| crystal | case | theory | remark | shortest bond from adsorbate B to surface Ru [Å] |
|---|---|---|---|---|
| BH3 on Ru(0001) bearing a (2×2) quarter layer of O at hcp sites | coverage 0.99 per nm², intact | vdW-DF2 | at best metastable, as a reacted form is lower in r2SCAN+rVV10 | 2.27 |